When a Si atom (bonded to 1 H at 1.47 Å, 1 O at 1.66 Å and 2 Si at 2.37 to 2.38 Å; bonded to the added H; 2.6 Å into the Si from the interface) at a regular Si-Si bond with added H and OH (charge 0; 0.6 Å into the Si from the interface) in a stack of structural model 2 of SiO$_2$ on (001)-oriented Si is calculated with PBEsol ΔSCF on HSE06 geometries (remark: atoms' shifts narrowly missed their lab check; one small model of the interface; the frozen core made Si's shifts 12% too large in test molecules), the Si 2p chemical shift relative to the same atom in the absence of the defect is -0.03 eV, the initial-state component of the Si 2p CLS vs. the same atom in the defect-free cell is -0.32 eV and the final-state contribution to the Si 2p core-level shift relative to the same atom without the defect is 0.29 eV.